First-principles data

## KLiSe (P-6m2, #187), on the lattice of KLiS
DFT (r2SCAN) results
mean distance to the nearest neighbour: 2.704 Å
mean distance from the Se site to its 3 nearest neighbours: 2.393 Å

## InGa3Sb2As2 (R3m)
DFT (r2SCAN) results
lowest optical phonon at the zone centre (negative if imaginary): 37.41 cm⁻¹

## ZrAg2In (F-43m)
DFT (r2SCAN) results
volume: 19.5 Å³/atom

## KCa2TaO5 (Immm, #71)
vdW-DF3-opt2 results
lowest optical phonon at the zone centre (negative if imaginary): 100.5 cm⁻¹